Simulation summary

[PBEsol] intermetallic MnRhNi6 (Fmmm, #69): calculated density = 9.537 g/cm^3, mean nearest-neighbour distance = 2.455 angstrom, length of lattice vector a = 4.996 angstrom, lattice parameter b = 7.081 angstrom, cell parameter along the c axis = 10.04 angstrom, mean bond length between the Mn site and its 12 nearest neighbours = 2.520 angstrom
[PBEsol] intermetallic Fe5Zn (P4/mmm, #123) (remark: doubtful): calculated density = 8.430 g/cm^3, mean nearest-neighbour distance = 2.426 angstrom, cell parameter along the c axis = 8.450 angstrom, mean bond length between the Zn site and its 14 nearest neighbours = 2.652 angstrom
[r2SCAN] scandium arsenide (P6_3/mmc, #194): calculated density = 4.695 g/cm^3, mean nearest-neighbour distance = 2.769 angstrom, length of lattice vector a = 3.852 angstrom, cell parameter along the c axis = 6.599 angstrom, mean bond length between the As site and its 6 nearest neighbours = 2.769 angstrom
[r2SCAN] Ir8Pt (I4/mmm): calculated density = 22.32 g/cm^3, mean nearest-neighbour distance = 2.687 angstrom, length of lattice vector a = 8.180 angstrom, cell parameter along the c axis = 3.853 angstrom, mean bond length between the Pt site and its 12 nearest neighbours = 2.750 angstrom
[r2SCAN] Hg1 In4 P4 Te1 (R3m, #160): calculated density = 5.525 g/cm^3, mean nearest-neighbour distance = 2.573 angstrom, length of lattice vector a = 4.234 angstrom, cell parameter along the c axis = 52.93 angstrom, mean bond length between the Te site and its 4 nearest neighbours = 2.823 angstrom
[r2SCAN] intermetallic Zr4NbGa3 (I4/mmm, #139): calculated density = 7.241 g/cm^3, mean nearest-neighbour distance = 2.871 angstrom, length of lattice vector a = 4.722 angstrom, cell parameter along the c axis = 13.72 angstrom, mean bond length between the Zr site and its 14 nearest neighbours = 3.112 angstrom
[PBEsol] CaMgCo4 (F-43m), +1.5% uniaxial strain along [001]: calculated density = 5.965 g/cm^3, mean nearest-neighbour distance = 2.565 angstrom, shortest Mg–neighbor distance in the first coordination shell = 2.858 angstrom, first-shell Mg bond distance (max.) = 3.005 angstrom, mean transverse normal strain = -0.532 %
[HSE06] half-Heusler TiPtGe (F-43m, #216), uniaxial [110] strain of -0.75%: calculated density = 10.08 g/cm^3, mean nearest-neighbour distance = 2.562 angstrom, shortest Pt–neighbor distance in the first coordination shell = 2.561 angstrom, first-shell Pt bond distance (max.) = 2.569 angstrom, mean transverse normal strain = 0.236 %
[PBEsol] HoKSe2 (R-3m): calculated density = 5.364 g/cm^3, mean nearest-neighbour distance = 2.952 angstrom, length of lattice vector a = 4.149 angstrom, mean bond length between the K site and its 6 nearest neighbours = 3.265 angstrom
[r2SCAN+rVV10] Mn1 S2 Se4 Ta2 (P3m1, #156) (remark: doubtful: the cells may be in different spin or electronic states, so their differences needn't come from the stated change): calculated density = 6.763 g/cm^3, mean nearest-neighbour distance = 2.532 angstrom, length of lattice vector a = 3.434 angstrom, cell parameter along the c axis = 19.15 angstrom, mean bond length between the Mn site and its 6 nearest neighbours = 2.403 angstrom
[r2SCAN] scandium dioxide (I4_1/amd, #141): calculated density = 3.067 g/cm^3, mean nearest-neighbour distance = 2.060 angstrom, length of lattice vector a = 4.045 angstrom, cell parameter along the c axis = 10.19 angstrom, smallest separation between any scandium atom and another atom = 2.060 angstrom
[r2SCAN] intermetallic TiZr6Bi (P3, #143): calculated density = 7.400 g/cm^3, mean nearest-neighbour distance = 2.877 angstrom, length of lattice vector a = 7.991 angstrom, cell parameter along the c axis = 9.790 angstrom
[PBEsol] intermetallic Fe6Co2MnNi (I4mm, #107), I4mm ordered phase, 71% dissimilar pairs: calculated density = 8.597 g/cm^3, mean nearest-neighbour distance = 2.413 angstrom, length of lattice vector a = 3.935 angstrom, cell parameter along the c axis = 28.27 angstrom
[r2SCAN] scandium platinum aluminum silicide (Sc2PtAl4Si2) (I4/mmm, #139): calculated density = 4.740 g/cm^3, mean nearest-neighbour distance = 2.580 angstrom, length of lattice vector a = 4.088 angstrom, cell parameter along the c axis = 18.82 angstrom, mean bond length between the Si site and its 9 nearest neighbours = 2.786 angstrom
[PBEsol] Pt3Cu7 (Cm): calculated density = 13.59 g/cm^3, mean nearest-neighbour distance = 2.519 angstrom, length of lattice vector a = 15.57 angstrom, lattice parameter b = 2.674 angstrom, cell parameter along the c axis = 6.208 angstrom, interaxial angle β in the conventional cell = 103.0 degrees
[PBEsol] Hf3B2N (P-3m1): calculated density = 12.33 g/cm^3, mean nearest-neighbour distance = 2.325 angstrom, length of lattice vector a = 3.291 angstrom, cell parameter along the c axis = 8.199 angstrom, mean bond length between the B site and its 6 nearest neighbours = 2.363 angstrom